Q: What does r2SCAN+rVV10 give for the reaction O-Ni(C5H5)* + HCOOH → O-Ni(O2CH)* + CpH (co-reactant's ligand exchange; following O-H* + NiCp2 → O-Ni(C5H5)* + CpH; the grafted Ni is bonded to one O of the surface) on α-cristobalite SiO2(101) with 4.9 single silanols per nm² (1.63 nm² cell)?
A: The zero-point correction to the activation barrier (from the adsorbed state) is -0.14 eV, the zero-point correction to the transition-state energy (relative to the separated reactants) is -0.09 eV, the zero-point correction to the adsorption energy before reaction is 0.05 eV and the zero-point correction to the reaction energy (from the separated reactants to the separated products) is -0.03 eV.